Calculated properties

Within r2SCAN+rVV10, a C atom (bonded to 2 H, N and C; one of 4 alike) of intact adsorbed Hf(NEtMe)4 on bare, unpassivated (100) MgO (coverage 0.71 per nm²) is found to have a shortest bond length C-H of 1.09 Å, a longest bond length C-H of 1.10 Å, a bond length C-N of 1.47 Å, a bond length C-C of 1.53 Å and a height above the adsorbate-free surface's top heavy atom of 3.4 Å.